Computed values

r2SCAN run on orthorhombic Ca2HfO4 (space group #55), (100) facet, t_film = 14.2 Å finished: ionization energy = 5.9 eV
HSE06 run on indium(III) chloride, Y atom occupying an In lattice site in a sheet, 1/8 substitution finished: ionization energy = 9.2 eV
rVV10 run on monoclinic SnPt3S4Se4 (space group #8), atomically thin sheet, layer count 2 (remark: doubtful) finished: ionization energy = 5.9 eV
PBEsol run on rhombohedral calcium nitride bromide (space group #166), (11-20) facet, t_film = 3.7 Å finished: ionization energy = 2.9 eV
r2SCAN run on tetragonal Cu2ZnCl4 (space group #121), (101) facet, t_film = 9.5 Å finished: ionization energy = 5.9 eV
LDA run on cubic SrAgBi (space group #216), (110) facet, t_film = 12.5 Å finished: ionization energy = 3.9 eV
HISS run on In4Se3S (space group Pm), sheet, 2 layers (remark: doubtful) finished: ionization energy = 6.6 eV
r2SCAN+D3(BJ) run on Ca2HgBr6 (space group C2/m), sheet, 1 layer finished: ionization energy = 7.5 eV
optPBE-vdW run on YScCS (space group P63mc), (11-20) surface, 8.9 Å film finished: ionization energy = 4.1 eV
r2SCAN+rVV10 run on tetragonal lead iron tantalate (space group #87), (100) facet, t_film = 5.6 Å (remark: not the ground state) finished: ionization energy = 4.4 eV
r2SCAN run on DyNbO4 (space group C2/c), (010) surface, 5.5 Å film finished: ionization energy = 6.3 eV
HISS run on AcFBrI, S atom occupying a F lattice site in a sheet, 1/9 substitution (remark: doubtful) finished: ionization energy = 7.4 eV
HSEsol run on LaFI2, atomically thin sheet finished: ionization energy = 7.1 eV
LDA run on Rb2YScS4 (space group P-3m1), (11-20) surface, 3.9 Å film finished: ionization energy = 5.3 eV
HSEsol run on Ga4Te2SeS, sheet finished: ionization energy = 6.0 eV
PBEsol run on hexagonal Fr2RbSb (space group #194), (0001) facet, t_film = 12.0 Å finished: ionization energy = 2.0 eV
HSE06 run on tetragonal In2GaP2As (space group #119), (100) facet, t_film = 4.1 Å finished: ionization energy = 5.5 eV
BEEF-vdW run on monoclinic CdZn2O3 (space group #9), (010) facet, t_film = 15.1 Å finished: ionization energy = 5.8 eV
LDA run on plumboselite (Pb3SeO5), atomically thin sheet, layer count 2 finished: ionization energy = 5.6 eV
BEEF-vdW run on sodium antimony disulfide, (001)-oriented slab, thickness t ≈ 11 Å finished: ionization energy = 4.9 eV
PBEsol run on orthorhombic Ga2Al3P3Sb2 (space group #44), (100) facet, t_film = 8.1 Å finished: ionization energy = 5.2 eV
PBEsol run on NaErCl4 (space group P2/c), (001) surface, 10.2 Å film finished: ionization energy = 7.3 eV
PBEsol run on tetragonal Cs2PoCl2Br4 (space group #139), (101) facet, t_film = 6.3 Å finished: ionization energy = 6.4 eV
rVV10 run on trigonal HfSnPtS6 (space group #149), atomically thin sheet, 1 monolayer finished: ionization energy = 6.7 eV